Calculated properties

r²SCAN gives substitutional S (for Al) at the Al₃Sc/wurtzite-AlN (111)/(0001̄) coincidence interface, AlN N-terminated (most stable solute position, Γ = 1/1.16 atoms/nm², 4:13 interface supercell, twisted by 13.9°, AlN lattice strained 3.2% and 3.2%) (remark: an idealized interface, with no sites tried inside the AlN) a nearest Al neighbor distance of the S solute of 2.40 angstrom, a nearest Sc neighbor distance of the S solute of 2.46 angstrom, a nearest N neighbor distance of the S solute of 3.04 angstrom, a Bader partial charge of the S impurity atom of -1.67 e and a Voronoi volume VV of solute S of 17.8 Å3.